Task: estimate the HSE06 result for Sc2GeSb2Se7 (P-3m1) (-0.75% biaxial strain in the (0001) plane).
Answer: computed lowest direct band-gap energy E_dir 0.768 eV